First-principles data

Crystal  Symmetry  Case  Functional  Result
alpha-SrSiO3  C2/c  -  HSE06 with spin-orbit coupling where it matters, at 300 K  m*_DOS,e (HSE06) 0.46 m₀
V6C5  P3112  dilute Sn solute  r2SCAN meta-GGA  E_sol(Sn) 4.72 eV; Sn dissolution enthalpy under solute-saturated conditions 4.72 eV; change in crystal volume on incorporating a single tin impurity 6.4 Å^3
Cd2AsBr  I-42d  -  r2SCAN+rVV10  volume 31 A^3/atom
CaCu4Sn2(100) surface  No. 140  -  r2SCAN meta-GGA  vacuum work function 3.4 eV
LiCd24Be7Se32  No. 215  -  r2SCAN+rVV10  theoretical density 5.42 g cm⁻³; ΔE vs. competing phases 46 meV atom⁻¹; crystal binding energy relative to isolated atoms 3.03 eV/atom; N(E_F) 0.25 per eV per atom
NiOsO4(010) surface  No. 65  -  r2SCAN meta-GGA  vacuum work function 6.0 eV
D022-TiGa3  -  non-spin-polarized  r2SCAN meta-GGA  theoretical density 6.91 g cm⁻³; crystal binding energy relative to isolated atoms 3.70 eV/atom; N(E_F) 0.328 per eV per atom
LiRuSb  No. 129  -  r2SCAN meta-GGA  bulk modulus B 54 GPa